Simulation summary

ScCu4Cd (F-43m) | DFT-r2SCAN | ν (Hill average) 0.292 | polycrystalline longitudinal elastic wave velocity v_l 5.070 km/s | polycrystalline transverse sound velocity 2.746 km/s | Debye characteristic temperature from elastic data 376.3 K
CI3F (Pnma) | r²SCAN+rVV10 (remark: doubtful) | hole effective mass (harmonic mean over directions) 1.107 m_0
chromium gallium carbide MAX phase | DFT-HSE06 | C33 394.8 GPa | C44 175.0 GPa | ν (Hill average) 0.218 | polycrystalline longitudinal elastic wave velocity v_l 7.769 km/s | polycrystalline transverse sound velocity 4.664 km/s | Debye characteristic temperature from elastic data 697.8 K
In2Au2Co (P3m1) | DFT-PBEsol | total magnetic moment per atom 0.19 μB per atom
GaZnMg (I4mm) | PET-OMat-S (machine-learned potential) (remark: doubtful: it relaxed to a cell whose proportions differ from the given one's by over 8%) | volume per atom 18.5 A^3/atom
MgZrO3 (Amm2) | DFT-HSE06 | strong-absorption onset (α = 10 μm⁻¹) 5.932 eV | reflectance at 589 nm 8.813 % | refractive index at a wavelength of 589 nm 1.844 | Im(ñ) at 589 nm 0.000 | refractive index at a wavelength of 193 nm 2.284 | Im(ñ) at 193 nm 0.230
BiSnCu (Fddd) | DFT-PBEsol | average DOS within approximately ±0.4 eV of the Fermi level 0.404 states/eV per atom
NiMo2W (R-3m) | DFT-r2SCAN | average DOS within approximately ±0.2 eV of the Fermi level 0.874 states/eV per atom | average Fermi velocity 4.452 10⁵ m/s
AlPd3PtNi3 (C2/c) | EAM (force field) | volume per atom 13.6 A^3/atom
WNb (Cmme) | SCAN | volume per atom 16.7 A^3/atom
Mg5CaSe6 (C2/m) | WC | electron effective mass m* 0.34 m_0
ZnNi6Zr (P-6m2), same cell size and shape as TiNi6Zn | DFT-HSE06 | average DOS within approximately ±0.2 eV of the Fermi level 0.385 states/eV per atom
In2AgNi2Co3 (R3m) | DFT-HSE06 | average DOS within approximately ±0.2 eV of the Fermi level 0.277 states/eV per atom | spin polarization near the Fermi level -16.82 % | largest on-site spin moment 1.995 Bohr magnetons
Co4Ga3Ge (P4/mmm) | WC | average DOS within approximately ±0.2 eV of the Fermi level 0.552 states/eV per atom | spin polarization near the Fermi level 32.61 % | largest on-site spin moment 0.536 Bohr magnetons | magnetocrystalline anisotropy energy (positive for an easy axis) -0.002 meV/atom | MAE density (easy axis if positive) -0.028 MJ/m³ | orbital part of the moment on the most strongly magnetic element 0.016 Bohr magnetons
Zr2NbReS8 (Imm2), +0.75% uniaxial strain along [001] | rVV10 | average DOS within approximately ±0.4 eV of the Fermi level 0.322 states/eV per atom | strain energy E_s 0.414 meV/atom | σ (uniaxial, tension positive) 0.893 GPa
IrNa2Br6 (Fm-3m) | PET-OMat-S (machine-learned potential) (remark: without LO-TO splitting) | top zone-centre optical mode 225 1/cm
4H-zinc(II) sulfide (P63mc), (11-20) biaxial strain, ε_∥ = +1%, ε_⊥ = 0 | DFT-PBEsol | calculated direct band gap 1.999 eV [experiment: unstrained ZnS (4H, P63mc): band gap 3.85 eV]
GaScY6N8 (P2/m), biaxial ε_∥ = +1.5%, (001) plane | DFT-PBEsol | calculated direct band gap 0.225 eV
MgBa5Te5S (Cm) | BEEF-vdW (remark: doubtful) | electron effective mass m* 0.45 m_0
HfLaNO2 (Imma), at a pressure of 2.5 GPa | DFT-r2SCAN | volume per atom 13.6 A^3/atom
Ge2SSe3 (Pm) | DFT (LDA) (remark: doubtful: it includes the strain energy of another functional's geometry) | heat of formation -0.19 eV per atom
Ga6NiSr (P4/mmm), same cell size and shape as CaNiGa6 | DFT-r2SCAN | bulk elastic modulus 90 GPa
BiSnGa (I4mm) | PET-OMAD-S (machine-learned potential) | volume per atom 25.0 A^3/atom
V4Fe7RhSi4 (P-43m) | DFT-PBEsol | average DOS within approximately ±0.4 eV of the Fermi level 0.963 states/eV per atom | spin polarization near the Fermi level 51.24 % | largest on-site spin moment 0.798 Bohr magnetons